Relaxed structures from a DFT study of these cases:
- a 2-atom Fe cluster on bare AlN(10-10)
- a single Fe adatom on bare AlN(10-10)
- a 3-atom Fe cluster on bare AlN(10-10)
- a 4-atom Fe cluster on bare AlN(10-10)
- a 5-atom Fe cluster on bare AlN(10-10)
- a 6-atom Fe cluster on bare AlN(10-10)

They can include metastable forms and reference structures, such as a clean host or a free molecule. Learned potentials proposed many of the starting structures, and made any amorphous part.

A slab (Al48Fe4N48, net moment 14 μB), relaxed in r2SCAN+rVV10 with the first 48 atoms held:
100
Lattice="10.556 0 0 -4.6852 8.7729 0 0 0 27.4" pbc="T T F"
N 8.3 0.931 2
N 0.482 2.393 2
N 3.22 3.856 2
N 5.958 5.318 2
N -1.861 6.78 2
N 0.877 8.242 2
Al 1.306 0.851 2.201
Al 4.044 2.313 2.201
Al 6.782 3.775 2.201
Al -1.037 5.237 2.201
Al 1.701 6.699 2.201
Al 4.439 8.161 2.201
Al 6.656 0.716 2.763
N 3.024 0.928 2.84
Al -1.162 2.178 2.763
N 5.762 2.39 2.84
Al 1.576 3.64 2.763
N -2.057 3.853 2.84
Al 4.313 5.102 2.763
N 0.681 5.315 2.84
Al -3.505 6.564 2.763
N 3.419 6.777 2.84
Al -0.767 8.026 2.763
N -4.399 8.239 2.84
N 6.92 0.221 4.64
N -0.898 1.683 4.64
N 1.84 3.146 4.64
N 4.577 4.608 4.64
N -3.241 6.07 4.64
N -0.503 7.532 4.64
Al -0.01 0.019 4.68
Al 2.728 1.482 4.68
Al 5.466 2.944 4.68
Al -2.352 4.406 4.68
Al 0.386 5.868 4.68
Al 3.124 7.33 4.68
Al 5.277 0.003 5.512
N 1.644 0.218 5.535
Al 8.015 1.465 5.512
N 4.381 1.681 5.535
Al 0.197 2.927 5.512
N 7.119 3.143 5.535
Al 2.935 4.389 5.512
N -0.699 4.605 5.535
Al 5.672 5.852 5.512
N 2.039 6.067 5.535
Al -2.146 7.314 5.512
N 4.776 7.529 5.535
N 8.294 0.956 7.32
Al 4.09 2.202 7.33
N 0.481 2.42 7.343
Al 6.848 3.676 7.328
N 3.205 3.874 7.311
N 5.954 5.342 7.311
Al 1.746 6.58 7.325
N -1.881 6.802 7.349
Al 4.51 8.056 7.325
N 0.855 8.254 7.314
Al 1.363 0.728 7.359
Al -0.97 5.129 7.359
N 3.408 6.799 8.149
Al 6.622 0.748 8.151
N 3.013 0.952 8.228
Al -1.173 2.207 8.193
N 5.754 2.412 8.174
Al 1.584 3.687 8.226
N 8.485 3.874 8.234
Al 4.301 5.131 8.182
N 0.678 5.351 8.25
Al 7.01 6.584 8.231
Al -0.775 8.056 8.222
N 6.124 8.26 8.254
N 6.915 0.199 9.944
N 4.595 4.59 9.932
Al 3.128 7.314 9.908
Al 5.463 2.948 9.96
Al 2.706 1.444 10.067
N 9.669 1.646 10.053
N 1.873 3.146 10.058
Al -2.309 4.417 10.077
Al 0.431 5.838 10.128
N 7.289 6.049 10.07
N -0.474 7.516 10.065
Al 5.863 8.718 10.135
Al 7.955 1.499 10.675
Al 0.16 3.033 10.686
Al -2.203 7.409 10.699
N 4.408 1.661 10.789
N 7.135 3.1 10.825
Al 5.294 0.043 10.882
N 1.649 0.189 10.878
N -0.676 4.58 10.878
N 2.114 6.088 10.877
N 4.696 7.487 10.917
Al 3.003 4.41 10.965
Al 5.605 5.811 10.992
Fe 3.463 6.589 12.296
Fe 4.563 2.223 12.623
Fe 6.522 3.506 12.634
Fe 4.516 4.562 13.127

A slab (Al48Fe4N48, net moment 12 μB), relaxed in r2SCAN+rVV10 with the first 48 atoms held:
100
Lattice="10.556 0 0 -4.6852 8.7729 0 0 0 27.4" pbc="T T F"
N 8.3 0.931 2
N 0.482 2.393 2
N 3.22 3.856 2
N 5.958 5.318 2
N -1.861 6.78 2
N 0.877 8.242 2
Al 1.306 0.851 2.201
Al 4.044 2.313 2.201
Al 6.782 3.775 2.201
Al -1.037 5.237 2.201
Al 1.701 6.699 2.201
Al 4.439 8.161 2.201
Al 6.656 0.716 2.763
N 3.024 0.928 2.84
Al -1.162 2.178 2.763
N 5.762 2.39 2.84
Al 1.576 3.64 2.763
N -2.057 3.853 2.84
Al 4.313 5.102 2.763
N 0.681 5.315 2.84
Al -3.505 6.564 2.763
N 3.419 6.777 2.84
Al -0.767 8.026 2.763
N -4.399 8.239 2.84
N 6.92 0.221 4.64
N -0.898 1.683 4.64
N 1.84 3.146 4.64
N 4.577 4.608 4.64
N -3.241 6.07 4.64
N -0.503 7.532 4.64
Al -0.01 0.019 4.68
Al 2.728 1.482 4.68
Al 5.466 2.944 4.68
Al -2.352 4.406 4.68
Al 0.386 5.868 4.68
Al 3.124 7.33 4.68
Al 5.277 0.003 5.512
N 1.644 0.218 5.535
Al 8.015 1.465 5.512
N 4.381 1.681 5.535
Al 0.197 2.927 5.512
N 7.119 3.143 5.535
Al 2.935 4.389 5.512
N -0.699 4.605 5.535
Al 5.672 5.852 5.512
N 2.039 6.067 5.535
Al -2.146 7.314 5.512
N 4.776 7.529 5.535
N 8.298 0.955 7.309
Al 4.09 2.201 7.329
N 0.468 2.416 7.347
Al 6.849 3.674 7.329
N 3.206 3.875 7.321
N 5.949 5.34 7.321
Al 1.747 6.584 7.325
N -1.871 6.804 7.346
Al 4.509 8.059 7.325
N 0.858 8.258 7.309
Al 1.379 0.742 7.356
Al -0.988 5.115 7.355
Al 6.637 0.752 8.159
Al 9.359 2.202 8.22
N 5.746 2.42 8.166
Al 1.575 3.67 8.217
Al 4.297 5.133 8.189
N 0.665 5.336 8.221
Al 7.027 6.582 8.217
N 3.413 6.788 8.156
Al -0.769 8.07 8.219
N -4.408 8.264 8.222
N 3.027 0.967 8.255
N 8.467 3.87 8.254
N 6.939 0.185 9.896
Al 5.464 2.947 9.939
Al 3.128 7.326 9.921
N 4.579 4.606 9.998
Al 0.339 5.825 10.048
Al 0.051 0.031 10.052
Al 2.789 1.449 10.139
N 9.647 1.662 10.064
N 1.878 3.127 10.06
Al 8.198 4.337 10.138
N 7.313 6.027 10.056
N -0.48 7.53 10.062
Al 0.151 3.026 10.692
Al -2.203 7.408 10.691
N 2.038 6.061 10.752
N 4.783 7.522 10.755
Al 5.355 0.021 10.893
N 1.671 0.197 10.877
Al 7.957 1.409 10.893
N 4.482 1.686 10.906
N 7.059 3.062 10.904
Al 2.937 4.436 10.889
N -0.696 4.57 10.877
Al 5.64 5.871 10.894
Fe 5.947 2.054 12.297
Fe 2.262 6.494 12.552
Fe 4.283 7.508 12.558
Fe 7.011 0.071 13.166

A slab (Al48Fe4N48, net moment 12 μB), relaxed in r2SCAN+rVV10 with the first 48 atoms held:
100
Lattice="10.556 0 0 -4.6852 8.7729 0 0 0 27.4" pbc="T T F"
N 8.3 0.931 2
N 0.482 2.393 2
N 3.22 3.856 2
N 5.958 5.318 2
N -1.861 6.78 2
N 0.877 8.242 2
Al 1.306 0.851 2.201
Al 4.044 2.313 2.201
Al 6.782 3.775 2.201
Al -1.037 5.237 2.201
Al 1.701 6.699 2.201
Al 4.439 8.161 2.201
Al 6.656 0.716 2.763
N 3.024 0.928 2.84
Al -1.162 2.178 2.763
N 5.762 2.39 2.84
Al 1.576 3.64 2.763
N -2.057 3.853 2.84
Al 4.313 5.102 2.763
N 0.681 5.315 2.84
Al -3.505 6.564 2.763
N 3.419 6.777 2.84
Al -0.767 8.026 2.763
N -4.399 8.239 2.84
N 6.92 0.221 4.64
N -0.898 1.683 4.64
N 1.84 3.146 4.64
N 4.577 4.608 4.64
N -3.241 6.07 4.64
N -0.503 7.532 4.64
Al -0.01 0.019 4.68
Al 2.728 1.482 4.68
Al 5.466 2.944 4.68
Al -2.352 4.406 4.68
Al 0.386 5.868 4.68
Al 3.124 7.33 4.68
Al 5.277 0.003 5.512
N 1.644 0.218 5.535
Al 8.015 1.465 5.512
N 4.381 1.681 5.535
Al 0.197 2.927 5.512
N 7.119 3.143 5.535
Al 2.935 4.389 5.512
N -0.699 4.605 5.535
Al 5.672 5.852 5.512
N 2.039 6.067 5.535
Al -2.146 7.314 5.512
N 4.776 7.529 5.535
Al 1.374 0.736 7.344
N 8.282 0.945 7.323
N 0.481 2.416 7.323
Al 6.838 3.668 7.336
N 3.224 3.884 7.334
Al -0.979 5.13 7.336
N 5.949 5.337 7.307
N -1.872 6.798 7.307
Al 4.496 8.041 7.345
N 0.852 8.254 7.334
Al 4.108 2.198 7.351
Al 1.761 6.582 7.35
Al 6.632 0.735 8.181
N 3.012 0.959 8.225
Al -1.168 2.189 8.164
N 5.764 2.416 8.234
Al 1.573 3.67 8.181
N -2.057 3.854 8.214
Al 4.321 5.153 8.212
N 0.658 5.327 8.233
Al -3.535 6.62 8.173
N 3.4 6.803 8.225
Al -0.814 8.049 8.212
N -4.423 8.284 8.2
N -3.234 6.058 9.91
N 6.926 0.189 10.029
N -0.887 1.662 10.013
N 1.863 3.123 10.029
Al -2.358 4.417 9.998
N 4.613 4.602 10.04
N -0.518 7.499 10.04
Al 2.744 1.414 10.108
Al 5.439 2.913 10.075
Al 0.426 5.873 10.075
Al 3.17 7.28 10.109
Al -4.657 8.722 10.083
Al 5.199 0.096 10.669
Al 7.979 1.522 10.672
Al 0.17 2.989 10.672
Al 2.9 4.506 10.668
N 1.647 0.189 10.865
N 4.397 1.657 10.872
N 7.137 3.106 10.893
N -0.679 4.57 10.894
Al 5.706 5.935 10.903
N 2.05 6.041 10.872
Al -2.232 7.333 10.904
N 4.8 7.509 10.865
Fe 7.015 4.179 12.503
Fe -1.505 5.27 12.502
Fe -3.397 6.373 13.229
Fe 8.097 4.592 14.524

A slab (Al48Fe4N48, net moment 14 μB), relaxed in r2SCAN+rVV10 with the first 48 atoms held:
100
Lattice="10.556 0 0 -4.6852 8.7729 0 0 0 27.4" pbc="T T F"
N 8.3 0.931 2
N 0.482 2.393 2
N 3.22 3.856 2
N 5.958 5.318 2
N -1.861 6.78 2
N 0.877 8.242 2
Al 1.306 0.851 2.201
Al 4.044 2.313 2.201
Al 6.782 3.775 2.201
Al -1.037 5.237 2.201
Al 1.701 6.699 2.201
Al 4.439 8.161 2.201
Al 6.656 0.716 2.763
N 3.024 0.928 2.84
Al -1.162 2.178 2.763
N 5.762 2.39 2.84
Al 1.576 3.64 2.763
N -2.057 3.853 2.84
Al 4.313 5.102 2.763
N 0.681 5.315 2.84
Al -3.505 6.564 2.763
N 3.419 6.777 2.84
Al -0.767 8.026 2.763
N -4.399 8.239 2.84
N 6.92 0.221 4.64
N -0.898 1.683 4.64
N 1.84 3.146 4.64
N 4.577 4.608 4.64
N -3.241 6.07 4.64
N -0.503 7.532 4.64
Al -0.01 0.019 4.68
Al 2.728 1.482 4.68
Al 5.466 2.944 4.68
Al -2.352 4.406 4.68
Al 0.386 5.868 4.68
Al 3.124 7.33 4.68
Al 5.277 0.003 5.512
N 1.644 0.218 5.535
Al 8.015 1.465 5.512
N 4.381 1.681 5.535
Al 0.197 2.927 5.512
N 7.119 3.143 5.535
Al 2.935 4.389 5.512
N -0.699 4.605 5.535
Al 5.672 5.852 5.512
N 2.039 6.067 5.535
Al -2.146 7.314 5.512
N 4.776 7.529 5.535
Al 1.374 0.734 7.345
N 8.283 0.946 7.322
Al 4.109 2.199 7.348
N 0.48 2.416 7.322
Al 6.839 3.67 7.336
N 3.224 3.884 7.331
Al -0.982 5.131 7.336
N 5.951 5.34 7.313
Al 1.759 6.582 7.347
N -1.876 6.797 7.314
Al 4.498 8.04 7.345
N 0.851 8.254 7.331
Al 6.631 0.735 8.177
N 3.015 0.96 8.221
Al -1.171 2.194 8.162
N 5.765 2.417 8.229
Al 1.574 3.671 8.177
N -2.061 3.861 8.218
Al 4.32 5.153 8.21
N 0.658 5.327 8.229
Al -3.532 6.615 8.197
N 3.398 6.802 8.221
Al -0.813 8.049 8.21
N -4.42 8.278 8.2
N 6.92 0.187 10.021
N -0.885 1.658 10.001
N 1.867 3.127 10.021
Al -2.357 4.414 10.013
N 4.612 4.601 10.036
N -3.236 6.061 9.956
N -0.517 7.5 10.036
Al 2.749 1.423 10.1
Al 5.449 2.913 10.067
Al 0.421 5.865 10.067
Al 3.161 7.281 10.101
Al -4.658 8.724 10.076
Al 5.199 0.097 10.667
Al 7.987 1.509 10.66
Al 0.176 2.976 10.66
Al 2.9 4.506 10.667
N 1.644 0.207 10.854
N 4.402 1.661 10.869
N 7.154 3.095 10.892
N -0.679 4.549 10.892
Al 5.673 5.941 10.923
N 2.044 6.038 10.869
Al -2.221 7.363 10.923
N 4.786 7.523 10.854
Fe 6.869 4.089 12.559
Fe -1.346 5.339 12.56
Fe -3.354 6.283 13.183
Fe -2.416 4.522 14.484

A slab (Al48Fe4N48, net moment 12 μB), relaxed in PBEsol with the first 48 atoms held:
100
Lattice="10.556 0 0 -4.6852 8.7729 0 0 0 27.4" pbc="T T F"
N 8.3 0.931 2
N 0.482 2.393 2
N 3.22 3.856 2
N 5.958 5.318 2
N -1.861 6.78 2
N 0.877 8.242 2
Al 1.306 0.851 2.201
Al 4.044 2.313 2.201
Al 6.782 3.775 2.201
Al -1.037 5.237 2.201
Al 1.701 6.699 2.201
Al 4.439 8.161 2.201
Al 6.656 0.716 2.763
N 3.024 0.928 2.84
Al -1.162 2.178 2.763
N 5.762 2.39 2.84
Al 1.576 3.64 2.763
N -2.057 3.853 2.84
Al 4.313 5.102 2.763
N 0.681 5.315 2.84
Al -3.505 6.564 2.763
N 3.419 6.777 2.84
Al -0.767 8.026 2.763
N -4.399 8.239 2.84
N 6.92 0.221 4.64
N -0.898 1.683 4.64
N 1.84 3.146 4.64
N 4.577 4.608 4.64
N -3.241 6.07 4.64
N -0.503 7.532 4.64
Al -0.01 0.019 4.68
Al 2.728 1.482 4.68
Al 5.466 2.944 4.68
Al -2.352 4.406 4.68
Al 0.386 5.868 4.68
Al 3.124 7.33 4.68
Al 5.277 0.003 5.512
N 1.644 0.218 5.535
Al 8.015 1.465 5.512
N 4.381 1.681 5.535
Al 0.197 2.927 5.512
N 7.119 3.143 5.535
Al 2.935 4.389 5.512
N -0.699 4.605 5.535
Al 5.672 5.852 5.512
N 2.039 6.067 5.535
Al -2.146 7.314 5.512
N 4.776 7.529 5.535
N 8.302 0.959 7.308
Al 4.09 2.197 7.333
Al 6.852 3.673 7.333
N 3.2 3.871 7.322
N 5.957 5.343 7.322
Al 1.745 6.583 7.332
Al 4.511 8.059 7.333
N 0.853 8.256 7.309
Al 1.38 0.739 7.367
N 0.467 2.417 7.359
Al -0.986 5.114 7.366
N -1.872 6.806 7.359
Al 6.638 0.75 8.156
Al 9.356 2.2 8.241
N 5.746 2.42 8.17
Al 1.574 3.667 8.234
Al 4.298 5.133 8.169
N 0.665 5.334 8.241
Al 7.029 6.581 8.237
N 3.412 6.788 8.164
Al -0.764 8.07 8.242
N -4.408 8.264 8.241
N 3.026 0.971 8.275
N 8.463 3.874 8.275
N 6.938 0.193 9.879
Al 5.474 2.926 9.95
Al 3.123 7.336 9.942
N 4.587 4.59 9.971
Al 0.054 0.037 10.077
N 9.644 1.664 10.083
N 1.894 3.135 10.107
Al 0.332 5.825 10.075
N 7.296 6.019 10.105
N -0.478 7.534 10.085
Al 2.804 1.443 10.165
Al 8.194 4.323 10.165
Al 0.147 3.028 10.712
Al -2.202 7.412 10.713
Al 2.955 4.487 10.847
N 2.028 6.07 10.786
N 4.781 7.534 10.782
N 1.673 0.206 10.917
Al 7.963 1.361 10.95
N 4.492 1.674 10.949
N 7.06 3.05 10.947
N -0.704 4.573 10.917
Al 5.584 5.884 10.859
Al 0.713 8.76 10.953
Fe 5.925 2.085 12.273
Fe 2.27 6.635 12.564
Fe 4.208 7.554 12.58
Fe 6.998 0.154 13.062

A slab (Al48Fe4N48, net moment 12 μB), relaxed in rev-vdW-DF2 with the first 48 atoms held:
100
Lattice="10.556 0 0 -4.6852 8.7729 0 0 0 27.4" pbc="T T F"
N 8.3 0.931 2
N 0.482 2.393 2
N 3.22 3.856 2
N 5.958 5.318 2
N -1.861 6.78 2
N 0.877 8.242 2
Al 1.306 0.851 2.201
Al 4.044 2.313 2.201
Al 6.782 3.775 2.201
Al -1.037 5.237 2.201
Al 1.701 6.699 2.201
Al 4.439 8.161 2.201
Al 6.656 0.716 2.763
N 3.024 0.928 2.84
Al -1.162 2.178 2.763
N 5.762 2.39 2.84
Al 1.576 3.64 2.763
N -2.057 3.853 2.84
Al 4.313 5.102 2.763
N 0.681 5.315 2.84
Al -3.505 6.564 2.763
N 3.419 6.777 2.84
Al -0.767 8.026 2.763
N -4.399 8.239 2.84
N 6.92 0.221 4.64
N -0.898 1.683 4.64
N 1.84 3.146 4.64
N 4.577 4.608 4.64
N -3.241 6.07 4.64
N -0.503 7.532 4.64
Al -0.01 0.019 4.68
Al 2.728 1.482 4.68
Al 5.466 2.944 4.68
Al -2.352 4.406 4.68
Al 0.386 5.868 4.68
Al 3.124 7.33 4.68
Al 5.277 0.003 5.512
N 1.644 0.218 5.535
Al 8.015 1.465 5.512
N 4.381 1.681 5.535
Al 0.197 2.927 5.512
N 7.119 3.143 5.535
Al 2.935 4.389 5.512
N -0.699 4.605 5.535
Al 5.672 5.852 5.512
N 2.039 6.067 5.535
Al -2.146 7.314 5.512
N 4.776 7.529 5.535
N 8.301 0.958 7.316
Al 4.09 2.195 7.34
Al 6.853 3.671 7.34
N 3.2 3.871 7.328
N 5.956 5.343 7.328
Al 1.746 6.582 7.338
Al 4.511 8.058 7.339
N 0.854 8.257 7.316
Al 1.379 0.738 7.373
N 0.466 2.417 7.362
Al -0.985 5.114 7.373
N -1.872 6.806 7.363
Al 6.64 0.747 8.174
N 5.747 2.418 8.182
Al 1.573 3.666 8.244
Al 4.298 5.132 8.183
Al 7.031 6.582 8.246
N 3.412 6.789 8.179
N 3.025 0.969 8.285
Al 9.357 2.199 8.253
N 8.465 3.874 8.285
N 0.667 5.335 8.254
Al -0.764 8.068 8.253
N -4.409 8.263 8.254
N 6.938 0.192 9.908
Al 5.474 2.925 9.966
N 4.587 4.59 9.99
Al 3.126 7.331 9.962
Al 0.048 0.03 10.099
N 9.644 1.661 10.101
N 1.888 3.133 10.118
Al 0.342 5.826 10.098
N 7.3 6.022 10.117
N -0.476 7.532 10.103
Al 2.798 1.444 10.181
Al 8.197 4.328 10.182
Al 0.148 3.021 10.751
N 2.038 6.067 10.819
Al -2.197 7.407 10.751
N 4.779 7.524 10.813
N 1.671 0.202 10.936
Al 2.955 4.476 10.873
N -0.7 4.572 10.936
Al 5.593 5.878 10.884
Al 7.959 1.374 10.973
N 4.487 1.677 10.959
N 7.059 3.056 10.959
Al 0.704 8.772 10.974
Fe 5.912 2.107 12.332
Fe 2.267 6.62 12.629
Fe 4.23 7.542 12.647
Fe 7.003 0.156 13.121

A slab (Al48Fe4N48, net moment 12 μB), relaxed in PBEsol with the first 48 atoms held:
100
Lattice="10.556 0 0 -4.6852 8.7729 0 0 0 27.4" pbc="T T F"
N 8.3 0.931 2
N 0.482 2.393 2
N 3.22 3.856 2
N 5.958 5.318 2
N -1.861 6.78 2
N 0.877 8.242 2
Al 1.306 0.851 2.201
Al 4.044 2.313 2.201
Al 6.782 3.775 2.201
Al -1.037 5.237 2.201
Al 1.701 6.699 2.201
Al 4.439 8.161 2.201
Al 6.656 0.716 2.763
N 3.024 0.928 2.84
Al -1.162 2.178 2.763
N 5.762 2.39 2.84
Al 1.576 3.64 2.763
N -2.057 3.853 2.84
Al 4.313 5.102 2.763
N 0.681 5.315 2.84
Al -3.505 6.564 2.763
N 3.419 6.777 2.84
Al -0.767 8.026 2.763
N -4.399 8.239 2.84
N 6.92 0.221 4.64
N -0.898 1.683 4.64
N 1.84 3.146 4.64
N 4.577 4.608 4.64
N -3.241 6.07 4.64
N -0.503 7.532 4.64
Al -0.01 0.019 4.68
Al 2.728 1.482 4.68
Al 5.466 2.944 4.68
Al -2.352 4.406 4.68
Al 0.386 5.868 4.68
Al 3.124 7.33 4.68
Al 5.277 0.003 5.512
N 1.644 0.218 5.535
Al 8.015 1.465 5.512
N 4.381 1.681 5.535
Al 0.197 2.927 5.512
N 7.119 3.143 5.535
Al 2.935 4.389 5.512
N -0.699 4.605 5.535
Al 5.672 5.852 5.512
N 2.039 6.067 5.535
Al -2.146 7.314 5.512
N 4.776 7.529 5.535
Al 1.375 0.737 7.349
N 8.28 0.946 7.327
N 0.481 2.418 7.327
Al 6.84 3.667 7.343
N 3.224 3.885 7.339
Al -0.979 5.128 7.343
N 5.948 5.338 7.311
N -1.872 6.799 7.311
Al 4.495 8.041 7.349
N 0.85 8.254 7.339
Al 4.11 2.197 7.357
Al 1.76 6.579 7.357
Al 6.632 0.733 8.193
N 3.012 0.959 8.237
Al -1.167 2.187 8.176
N 5.764 2.418 8.249
Al 1.574 3.67 8.193
N -2.058 3.855 8.231
Al 4.323 5.151 8.224
N 0.657 5.328 8.249
Al -3.535 6.621 8.178
N 3.4 6.803 8.238
Al -0.813 8.046 8.224
N -4.425 8.286 8.211
N -3.237 6.062 9.919
N 6.925 0.185 10.041
N -0.884 1.658 10.024
N 1.867 3.121 10.041
Al -2.358 4.417 10.022
Al 2.748 1.412 10.121
Al 5.442 2.911 10.095
N 4.618 4.606 10.057
Al 0.426 5.87 10.095
Al 3.17 7.275 10.121
N -0.524 7.497 10.057
Al -4.655 8.719 10.097
Al 5.197 0.097 10.684
Al 7.982 1.515 10.694
Al 0.174 2.982 10.694
Al 2.901 4.508 10.684
N 1.645 0.196 10.897
N 4.395 1.661 10.905
N 7.137 3.103 10.928
N -0.676 4.567 10.928
Al 5.709 5.937 10.923
N 2.048 6.045 10.906
Al -2.237 7.331 10.924
N 4.794 7.515 10.897
Fe 7.024 4.201 12.491
Fe -1.526 5.272 12.491
Fe -3.411 6.39 13.181
Fe -2.503 4.687 14.484

A slab (Al48Fe4N48, net moment 12 μB), relaxed in rev-vdW-DF2 with the first 48 atoms held:
100
Lattice="10.556 0 0 -4.6852 8.7729 0 0 0 27.4" pbc="T T F"
N 8.3 0.931 2
N 0.482 2.393 2
N 3.22 3.856 2
N 5.958 5.318 2
N -1.861 6.78 2
N 0.877 8.242 2
Al 1.306 0.851 2.201
Al 4.044 2.313 2.201
Al 6.782 3.775 2.201
Al -1.037 5.237 2.201
Al 1.701 6.699 2.201
Al 4.439 8.161 2.201
Al 6.656 0.716 2.763
N 3.024 0.928 2.84
Al -1.162 2.178 2.763
N 5.762 2.39 2.84
Al 1.576 3.64 2.763
N -2.057 3.853 2.84
Al 4.313 5.102 2.763
N 0.681 5.315 2.84
Al -3.505 6.564 2.763
N 3.419 6.777 2.84
Al -0.767 8.026 2.763
N -4.399 8.239 2.84
N 6.92 0.221 4.64
N -0.898 1.683 4.64
N 1.84 3.146 4.64
N 4.577 4.608 4.64
N -3.241 6.07 4.64
N -0.503 7.532 4.64
Al -0.01 0.019 4.68
Al 2.728 1.482 4.68
Al 5.466 2.944 4.68
Al -2.352 4.406 4.68
Al 0.386 5.868 4.68
Al 3.124 7.33 4.68
Al 5.277 0.003 5.512
N 1.644 0.218 5.535
Al 8.015 1.465 5.512
N 4.381 1.681 5.535
Al 0.197 2.927 5.512
N 7.119 3.143 5.535
Al 2.935 4.389 5.512
N -0.699 4.605 5.535
Al 5.672 5.852 5.512
N 2.039 6.067 5.535
Al -2.146 7.314 5.512
N 4.776 7.529 5.535
N 8.281 0.947 7.332
N 0.48 2.418 7.332
Al 6.839 3.666 7.348
N 3.222 3.885 7.344
Al -0.978 5.129 7.348
N 5.948 5.339 7.32
N -1.873 6.8 7.32
N 0.851 8.256 7.344
Al 1.375 0.736 7.356
Al 4.109 2.197 7.363
Al 1.761 6.581 7.363
Al 4.496 8.04 7.356
Al 6.633 0.735 8.205
Al -1.167 2.188 8.188
Al 1.573 3.669 8.206
N -2.059 3.856 8.237
Al 4.32 5.15 8.237
Al -3.534 6.618 8.198
Al -0.811 8.047 8.237
N -4.424 8.285 8.225
N 3.012 0.96 8.251
N 5.762 2.419 8.259
N 0.657 5.33 8.259
N 3.399 6.804 8.251
N -3.235 6.059 9.949
N -0.885 1.659 10.041
Al -2.356 4.413 10.031
N 6.925 0.187 10.059
Al 2.747 1.414 10.142
Al 5.445 2.912 10.111
N 1.865 3.122 10.058
N 4.617 4.605 10.075
Al 0.424 5.868 10.111
Al 3.169 7.277 10.142
N -0.522 7.497 10.075
Al -4.656 8.721 10.115
Al 5.201 0.092 10.721
Al 7.986 1.51 10.732
Al 0.176 2.977 10.732
Al 2.903 4.502 10.721
N 1.646 0.194 10.915
N 4.396 1.66 10.923
N 7.141 3.106 10.941
N -0.68 4.566 10.941
N 2.048 6.043 10.923
N 4.796 7.513 10.915
Al 5.706 5.934 10.953
Al -2.232 7.331 10.953
Fe 7.021 4.181 12.546
Fe -1.508 5.265 12.547
Fe -3.405 6.383 13.248
Fe 8.072 4.648 14.562

A slab (Al48Fe5N48, net moment 16 μB), relaxed in r2SCAN+rVV10 with the first 48 atoms held:
101
Lattice="10.556 0 0 -4.6852 8.7729 0 0 0 27.4" pbc="T T F"
N 8.3 0.931 2
N 0.482 2.393 2
N 3.22 3.856 2
N 5.958 5.318 2
N -1.861 6.78 2
N 0.877 8.242 2
Al 1.306 0.851 2.201
Al 4.044 2.313 2.201
Al 6.782 3.775 2.201
Al -1.037 5.237 2.201
Al 1.701 6.699 2.201
Al 4.439 8.161 2.201
Al 6.656 0.716 2.763
N 3.024 0.928 2.84
Al -1.162 2.178 2.763
N 5.762 2.39 2.84
Al 1.576 3.64 2.763
N -2.057 3.853 2.84
Al 4.313 5.102 2.763
N 0.681 5.315 2.84
Al -3.505 6.564 2.763
N 3.419 6.777 2.84
Al -0.767 8.026 2.763
N -4.399 8.239 2.84
N 6.92 0.221 4.64
N -0.898 1.683 4.64
N 1.84 3.146 4.64
N 4.577 4.608 4.64
N -3.241 6.07 4.64
N -0.503 7.532 4.64
Al -0.01 0.019 4.68
Al 2.728 1.482 4.68
Al 5.466 2.944 4.68
Al -2.352 4.406 4.68
Al 0.386 5.868 4.68
Al 3.124 7.33 4.68
Al 5.277 0.003 5.512
N 1.644 0.218 5.535
Al 8.015 1.465 5.512
N 4.381 1.681 5.535
Al 0.197 2.927 5.512
N 7.119 3.143 5.535
Al 2.935 4.389 5.512
N -0.699 4.605 5.535
Al 5.672 5.852 5.512
N 2.039 6.067 5.535
Al -2.146 7.314 5.512
N 4.776 7.529 5.535
Al 1.358 0.737 7.33
N 8.285 0.952 7.339
Al 4.11 2.207 7.33
N 0.468 2.412 7.32
N 3.213 3.877 7.319
Al -0.981 5.129 7.337
N 5.947 5.341 7.339
Al 1.76 6.592 7.338
N -1.874 6.798 7.307
N 0.87 8.263 7.307
Al 6.848 3.664 7.35
Al 4.494 8.044 7.351
Al 6.622 0.733 8.213
N 3.009 0.957 8.181
Al -1.171 2.212 8.203
N 5.746 2.416 8.223
Al 1.562 3.668 8.179
N -2.057 3.883 8.241
Al 4.289 5.129 8.205
N 0.673 5.329 8.21
Al -3.501 6.602 8.211
N 3.393 6.795 8.241
Al -0.785 8.06 8.173
N -4.412 8.267 8.224
N -0.493 7.512 9.918
N 6.911 0.189 10.036
Al 2.746 1.45 9.981
N -0.878 1.671 10.05
N 1.851 3.126 9.976
N 4.577 4.584 10.048
Al 0.4 5.846 10.014
N -3.21 6.059 10.035
Al 5.51 2.925 10.063
Al 8.21 4.371 10.095
Al 3.148 7.304 10.096
Al 5.852 8.745 10.065
Al 7.948 1.554 10.679
Al 5.635 5.955 10.682
N 1.659 0.193 10.816
N 4.394 1.655 10.817
Al 0.218 2.957 10.84
N 7.135 3.116 10.874
Al 2.902 4.384 10.852
N -0.661 4.57 10.931
N 2.048 6.014 10.93
Al -2.081 7.325 10.927
N 4.79 7.5 10.875
Al 0.545 8.728 10.934
Fe -0.882 5.739 12.516
Fe 1.2 6.855 12.516
Fe 1.938 0.521 12.675
Fe 3.97 1.613 12.676
Fe -0.774 8.044 13.298
